Simulation summary

## AlF3, F recoil, α-AlF3, 2-fold coordinated by Al, 176-atom supercell at 0 K, recoil along [0.7 0.3 -1 0.95], 28° from the nearest bond direction, impact parameter 0.8 Å to the F atom 5.0 Å ahead, single trajectory at 42.8 eV recoil energy
HSE06 on r2SCAN geometries results
remark: not checked against measurements
stored energy E_stored of the displacement damage after structural relaxation: 5.56 eV

## hexagonal La2O3(0001) surface, bare, etch step *OH + *OH → *O + H2O(g) (H2O forming from OH and a neighbouring OH; once the site has reacted with 2 HCl), 1.20 nm² slab model
HSE06-D3(BJ)//r2SCAN+rVV10 results
remark: other bonds change too
computed band gap of the thin slab at the transition state, including surface states: 5.16 eV
computed post-step slab gap (thin slab, incl. surface states, free of gaseous products): 5.25 eV
highest occupied energy level of the slab relative to vacuum after the reaction step and removal of any gaseous product: -6.98 eV
lowest unoccupied eigenvalue of the reacted slab, referenced to the vacuum level, with no gas-phase products present: -1.73 eV

## amorphous indium zinc oxide with an atomic In:Zn ratio of 2:1, O atom (neighbours Zn at 1.97 Å (which has 4 O), Zn at 2.08 Å (4 O), In at 2.12 Å (5 O), In at 2.23 Å (6 O)), quenched, defect-free, sample ID 6, 1 eV broadening applied, energy calibrant: measured ZnO peak
r2SCAN with half a core hole results
remark: not checked against measurements; a learned potential made the glass
O K-edge σ_abs at peak 1 of 3: 1.07 Mb
O K-edge XANES peak height (absolute cross section, 2nd of 3 peaks): 1.01 Mb
oxygen K-edge X-ray absorption cross section at peak 3 of 3: 0.55 Mb

## SiH2Br2(ads) → SiH2Br(ads) + Br(ads) on the Mo(321) surface
harmonic transition-state theory on RPBE//rev-vdW-DF2 results
remark: it probably has a faster way to split; the saddle is mainly another motion than the bond's breaking; further bonds break past the saddle
base-10 logarithm of the forward reaction rate constant in s⁻¹ at 200 °C: 12.0
base-10 logarithm of the forward reaction rate constant in s⁻¹ at 300 °C: 12.1
base-10 logarithm of the forward reaction rate constant in s⁻¹ at 400 °C: 12.1
log10 of the reverse reaction rate per site in s⁻¹ at unit coverages and 300 °C: -15.8
log10 of the reaction probability per incident gas molecule at 300 °C: -4.2

## bare Ru(0001), ordered monolayer of the thiol C18H38S (R-SH → RS* + ½ H2, R = octadecyl)
r2SCAN+rVV10 on rev-vdW-DF2 geometries results
remark: this kind of calculation missed its lab check
energetically most favorable coverage on a per-molecule basis (out of 3.97, 4.54 and 5.29): 4.54 molecules/nm²

## deposition of ZrAl2(s) from 6 Al(CH3)3(g) and one ZrI4(g) with release of 4 Al(CH3)2I(g) and 10 CH3(g)
RPBE//rev-vdW-DF2 results
remark: this method missed its lab check, putting depositions too far uphill
reaction energy from total electronic energies: 15.94 eV
Gibbs reaction energy at 200 °C, all gases at 1 bar each: 10.64 eV
Gibbs reaction energy at 300 °C, all gases at 1 bar each: 9.70 eV
Gibbs reaction energy at 400 °C, all gases at 1 bar each: 8.78 eV

## near-interfacial O_i defect in the SiO2-on-4H-SiC(11-20) structure, 7.4 Å into 4H-SiC from interface 2, configuration with 1 C + 1 Si neighbours in the 0 state and 4 Si neighbours in the -2 state
TASK results
remark: one site in one model; one charge is only metastable; the same calculation in HSE06 missed its lab check
ε(0/-1) − E_VBM, 4H-SiC: 3.36 eV

## ordered Mg0.125Zn0.875Se [#216], Ge-on-Se substitution, site 16e of an ordered alloy, 4 Zn neighbours, ⟨d⟩ = 2.47 Å
HSE06 results
ZPL (h⁺ capture at q = -1): 1.39 eV
relaxation energy for hole capture in charge state -1: 0.42 eV
average phonon energy for hole capture in charge state -1: 23 meV
lower limit of the Huang-Rhys parameter for hole capture at q = -1: 18.3
classical barrier height Eb for nonradiative h⁺ capture at q = -1: 0.57 eV
emission maximum assuming radiative hole capture by a center of charge -1: 0.97 eV